| Formula | Symmetry | System | Theory | Remark | Result |
|---|---|---|---|---|---|
| PtTiSr$_2$O$_6$ | P4/mbm, no. 127 | - | MACE-MPA-0 (machine-learned potential) | - | VRH shear modulus G 68.01 GPa; E$_{VRH}$ 178.6 GPa; highest Γ-point phonon frequency of the simulation cell 760.2 cm⁻¹; relative energy E$_{rel}$ (reference: I4/m ordering) 13.60 meV per atom; ν$_{VRH}$ 0.313; longitudinal wave velocity of the polycrystalline aggregate 6.052 km/s |
| CdHg$_2$STe$_2$ | I-4m2, no. 119 | - | optPBE-vdW | - | VRH shear modulus G 10.22 GPa; E$_{VRH}$ 28.10 GPa; elastic constant C$_{11}$ 58.03 GPa; elastic constant C$_{12}$ 23.01 GPa; elastic constant C$_{13}$ 33.05 GPa; elastic constant C$_{33}$ 44.62 GPa |
| V$_2$Zr$_2$CN$_3$ | Cmmm, no. 65 | - | DFT-LDA | doubtful: it includes the strain energy of another functional's geometry | E$_f$ -1.60 eV atom⁻¹ |
| Hf2RuAl3 | P63/mmc | - | rMS-RPBEl | - | D(E) averaged from about 0.4 eV below to about 0.4 eV above E$_F$ 0.733 states/eV per atom |
| Ru$_2$MoNb$_3$ | P4/mmm, no. 123 | under uniaxial strain of +1.5% in the [001] direction, other dimensions fixed | MS0 | - | 589 nm reflectivity 63.01 %; real part of the complex refractive index at 589 nm 4.399; imaginary part of the refractive index at 589 nm 4.293; real part of the complex refractive index at 193 nm 0.953; imaginary part of the refractive index at 193 nm 3.104 |
| PaRbF$_6$ | Cmme, no. 67 | at p = 7.5 GPa | r2SCAN+D3(BJ) | doubtful | hole effective mass (harmonic mean over directions) 5.696 m0 |
| SrB$_2$PtO$_6$ | R-3, no. 148 | under biaxial strain of -3.6% in the (0001) plane | TASK | - | CBM effective mass 2.29 m0 |
| GaAgLa$_2$ | Fm-3m, no. 225 | - | optB86b-vdW | - | E$_f$ -0.43 eV atom⁻¹ |